First-principles data

PBE0-D3(BJ)//ωB97X-D3(BJ) gives the gas-phase dissociation SiF3(NEtMe) → SiF3 + NEtMe (remark: not checked against measurements) a ΔE_diss(0 K) of 4.30 eV. transition-state theory on rev-vdW-DF2//r2SCAN+rVV10 gives tetrakis(dimethylamido)molybdenum adsorbed on m-ZrO2(-111) hydroxylated with 4.5 bridging OH nm⁻² (1.33 nm² cell, gas at 10 Pa) (remark: not checked against measurements; includes a rearrangement of the surface) a log10 θ_eq of the intact molecule at 250 °C, neglecting reactions of -10.5. vdW-DF2 gives OH on Mo(110) precovered with 0.5 ML O in threefold hollow sites, (2×1) cell (coverage 0.89 per nm², intact) a shortest bond length between an O atom of the adsorbate and an Mo atom of the surface of 2.16 Å. HISS gives one F atom replacing one O atom in amorphous In-Zn oxide (In:Zn atomic ratio 1:3) (at an O site originally bonded to Zn at 1.98 Å, Zn at 2.03 Å, Zn at 2.04 Å, In at 2.06 Å) (remark: a learned potential made the glass; not checked against measurements; one site in one model) a reaction energy E_r for occupying the vacant O site from ½F2 (charge state going from 0 to +1, electron chemical potential at the CBM, negative if downhill) of -4.78 eV and a reaction energy E_r for occupying the vacant O site from ½F2 (charge state going from +2 to +1, electron chemical potential at the CBM, negative if downhill) of -4.71 eV. RPBE//rev-vdW-DF2 predicts that Al(CH3CH(CH2)CH3)3Br adsorbed on Al-terminated γ-TiAl(110) (remark: the same calculation in rev-vdW-DF2 missed its lab check) has an energy of formation from Al(s), HBr(g), CH4(g) and H2(g) of 8.65 eV. ωB97X-D3(BJ) gives the gas-phase ligand exchange Ir(EtCp)(chd) + AlCl3 → Ir(chd)Cl + Al(EtCp)Cl2 (chd: 1,3-cyclohexadiene) a r(Ir–Cl) for the bond formed in the first product of 2.24 Å, a first-product Mayer bond order for the newly created Ir–Cl bond of 0.96, a Hirshfeld charge of Ir in the first product of 0.15 e, a distance between the newly bonded Al and C atoms in the second product of 2.18 Å, a MBO of the newly formed Al–C bond in product 2 of 2.16 and a charge on the aluminum centre in the second product by Hirshfeld partitioning of 0.45 e. a collision-limit estimate on r2SCAN-D4//PBE0-D3(BJ) predicts that the gas-phase reaction SiF4(NMe3) → SiF4 + NMe3 (remark: not checked against measurements) has a log10 of the upper limit to the high-pressure-limit rate constant (s⁻¹) at 200 °C of 12.8. ωB97M-V/SMD//B3LYP-D4 predicts that the aqueous cleavage of the Si-Si bond of SiH3-SiH3 (a cluster model of silicon) by water (helped by F⁻) (3 further explicit waters, etchant at 1 mol/L, direct path with no adduct) (remark: this method missed its lab check; no saddle was found, so a constrained structure stands in for it) has an electronic energy of the first transition state relative to the separated reactants (Si-O forms, Si-Si breaks and H transfer) of 68.3 kJ/mol. rev-vdW-DF2 predicts that a bilayer of α-In2Se3-type In2S3 (fourfold side up) on α-In2Se3-type In2S3 (fourfold side down) midway between AbBcA BaCcB and AbBcA CbAaC stacking (sites lettered from the bottom, anions in capitals, in an applied vertical field D/ε0, positive upward, atoms held fixed) (remark: not checked against measurements) has an energy relative to AbBcA BaCcB stacking at 2 V/nm of 22.44 meV per unit cell. ωB97M-V/SMD//B3LYP-D4 gives the intermediate formed during Si–N scission of the SiCN model cluster Si(OH)3-NHCH3 by aqueous H3PO4 (3 further explicit waters, etchant at 1 mol/L, associative path; at this point: adduct) a Si–N(leaving group) Wiberg bond index of 0.42, an intrinsic atomic orbital partial charge on the central silicon atom of 1.85 e and an IAO charge q(N) of the leaving atom of -0.62 e. LAK ΔSCF on r2SCAN geometries predicts that a metal with a share of the trapped electrons at interstitial H (charge -1; with two electrons trapped on metals) in amorphous In-Zn oxide (In:Zn = 5:1) (remark: not checked against measurements; a learned potential made the glass; most sites may ionize in a larger cell; most sites include a lasting rearrangement of the glass; most sites are probably less stable than at charge +1) has a 1σ of the In 3d CLS (N = 13 sites with In as that atom) of 0.22 eV. RPBE ΔSCF on r2SCAN+rVV10 geometries predicts that a surface O atom (bonded to 3 Ru, and to B of the adsorbate; 0.1 Å above the adsorbate-free surface's top heavy atom) beside intact adsorbed BF3 on Ru(0001), with a quarter layer of O in hcp hollows (2×2) (coverage 0.99 per nm²) (remark: its lab check passed, but had no case like this) has an O 1s binding energy (referenced to the Fermi level, calibrated to one measured line) of 530.80 eV.